Computed values

According to v2-sregTM, trigonal CHfMoN (space group P31m, trigonal) has a density of states within about 0.4 eV of the Fermi level of 0.427 states/eV per atom.
At the HSE12 level, a Te_Se center (site 1 of 4) in monoclinic titanium zirconium tantalum selenide (TiZr2TaSe8) (space group C2/m, monoclinic) (1 in every 16 substituted) shows a density of states within about 0.4 eV of the Fermi level of 0.249 states/eV per atom.